First-principles data

Crystal & Space group & Case & Theory & Remark & Result \\
\hline
Li2CdSnS4 & Pmn21 & (110) surface & r2SCAN+rVV10 & - & semilocal ionization energy 6.21 eV; EA (semi-local DFT) 3.64 eV \\
Mg3Ga8Al2Sn3P16 & Pmn21 & - & the study of doping limits (r2SCAN, against HSE06's band edges) & - & E$_{CBM}$ − E$_{pin}$ for n-type doping 0.71 eV; p-type dopability limit above the valence band edge 0.79 eV; lower of the two doping limits, each measured into the gap from its band edge 0.71 eV \\
Cd$_{4}$ZnBe$_{3}$S$_{8}$ (cadmium zinc beryllium sulfide) & C2 & (12$\bar{1}$) surface plane & r2SCAN+rVV10 & - & surface energy σ 0.7 J/m² \\
TlDy$_{4}$In$_{3}$Se$_{8}$ (thallium dysprosium indium selenide) & P$\bar{6}$m2 & - & r2SCAN+rVV10 & 4f moments left out & magnetic moment per atom 0.0 μB/atom \\
SnGa$_{3}$InTa$_{12}$C$_{8}$ & P3m1 & - & DFT-r2SCAN & - & volume 14 A^3/atom \\
intermetallic Y$_{3}$PdCu & R3 & - & DFT-r2SCAN & - & ΔH$_{f}$ -0.4 eV atom⁻¹ \\
Zn$_{2}$Ir$_{4}$NaKSi$_{4}$ & Pmma & - & r2SCAN+rVV10 & - & magnetic moment per atom 0.0 μB/atom \\
HgMgAgTlS$_{4}$ (101) & I$\bar{4}$ & - & DFT-r2SCAN & - & surface energy σ 0.4 J/m² \\